Calculated properties

| Formula | System | Method | Remark | lg(k_des/s⁻¹) at T = 200 °C | lg(k_des/s⁻¹) at T = 300 °C | lg(k_des/s⁻¹) at T = 400 °C |
|---|---|---|---|---|---|---|
| HF* on TiSi₂(131) (C54 phase, Si/Ti termination, cell with a < b < c) | - | detailed balance with unit sticking on rev-vdW-DF2 | this method missed its lab check on binding energies | 6.4 | 7.9 | 8.9 |
| MoO₂Cl₂* on Si-terminated t-MoSi₂(112) | - | detailed balance with unit sticking on RPBE//rev-vdW-DF2 | the same calculation in rev-vdW-DF2 missed its lab check on binding energies; some starts fell apart, so it may be short-lived | 4.1 | 6.5 | 8.2 |
| adsorbed CO₂ on the Si-terminated (011) facet of PtSi (axes chosen so that b < a < c) | - | detailed balance with unit sticking on optB88-vdW//rev-vdW-DF2 | the same calculation in rev-vdW-DF2 missed its lab check on binding energies | 10.7 | 11.6 | 12.2 |
| AlH2F adsorbed on Al/Ir-terminated IrAl(110) | - | detailed balance with unit sticking on RPBE//rev-vdW-DF2 | the same calculation in rev-vdW-DF2 missed its lab check on binding energies; a bond is so stretched that an adsorbate may be little more than its pieces | -15.5 | -10.0 | -6.1 |
| CH₃CHO adsorption on Ru/Si-terminated CsCl-type RuSi(110) | - | detailed balance with unit sticking on rev-vdW-DF2 | this method missed its lab check on binding energies | 10.7 | 11.9 | 12.8 |
| adsorbed CH₃Cl on the Ni-terminated (100) surface of δ-Ni₂Si (axis convention b < a < c) | - | detailed balance with unit sticking on optB88-vdW//rev-vdW-DF2 | the same calculation in rev-vdW-DF2 missed its lab check on binding energies | 7.3 | 8.6 | 9.4 |
| HCHO adsorbed on the Co/Si termination of CoSi₂(110) | - | detailed balance with unit sticking on r2SCAN+rVV10//rev-vdW-DF2 | the same calculation in rev-vdW-DF2 missed its lab check on binding energies | -5.1 | -1.2 | 1.4 |
| CO on Si-terminated NbSi₂(101̄2) | - | detailed balance with unit sticking on r2SCAN+rVV10//rev-vdW-DF2 | the same calculation in rev-vdW-DF2 missed its lab check on binding energies | 0.8 | 3.3 | 5.1 |
| Cl adatom on Co/Si-terminated CoSi(100) | - | detailed balance with unit sticking on RPBE//rev-vdW-DF2 | the same calculation in rev-vdW-DF2 missed its lab check on binding energies | -17.4 | -11.8 | -8.0 |
| C₂H₂ adsorbed on the Al/Sc termination of Al₃Sc(111) | - | detailed balance with unit sticking on RPBE//rev-vdW-DF2 | the same calculation in rev-vdW-DF2 missed its lab check on binding energies | -0.9 | 2.2 | 4.4 |
| Al(Me-amd)I2 adsorbed on Al/Co-terminated CoAl(110) | Me-amd: N,N'-dimethylacetamidinate | detailed balance with unit sticking on r2SCAN+rVV10//rev-vdW-DF2 | the same calculation in rev-vdW-DF2 missed its lab check on binding energies; an adsorbate has partly split; the slab's lower magnetic state isn't used | -21.8 | -14.9 | -10.0 |
| adsorbed Al(CH₃)F₂ on Mo(110) | - | detailed balance with unit sticking on optB88-vdW//rev-vdW-DF2 | the same calculation in rev-vdW-DF2 missed its lab check on binding energies; some starts fell apart, so it may be short-lived | -2.0 | 1.3 | 3.5 |
| AlH₃ adsorbed on the Al/Ni termination of NiAl(110) | - | detailed balance with unit sticking on RPBE//rev-vdW-DF2 | the same calculation in rev-vdW-DF2 missed its lab check on binding energies | 0.1 | 2.9 | 4.9 |
| cyclo[CH(SiCl3)CHCHCHCH] adsorbed on Si-terminated NiSi2(111) | - | detailed balance with unit sticking on optB88-vdW//rev-vdW-DF2 | the same calculation in rev-vdW-DF2 missed its lab check on binding energies | 3.0 | 5.8 | 7.7 |
| adsorbed BHCl₂ on Co(0001) | - | detailed balance with unit sticking on RPBE//rev-vdW-DF2 | the same calculation in rev-vdW-DF2 missed its lab check on binding energies | 11.5 | 12.4 | 13.0 |
| O₂ adsorbed on the Ni/Si termination of NiSi(111) | - | detailed balance with unit sticking on optB88-vdW//rev-vdW-DF2 | the same calculation in rev-vdW-DF2 missed its lab check on binding energies | -17.6 | -11.7 | -7.6 |